According to r²SCAN, TaNb2V3Mn6 (Cmmm) has a mean distance from Ta to its 14 nearest neighbours of 2.757 Å.